* amorphous InGaZnO$_{4}$ cooled from the melt at 3 K/ps, O atom (bonded to 1 In, 1 Ga and 1 Zn at 1.88 to 2.20 Å), quenched, defect-free, sample ID 2: LAK on r2SCAN geometries (remark: such values missed their lab check; a learned potential made the glass) ¹⁷O quadrupolar coupling constant C_Q 3.86 MHz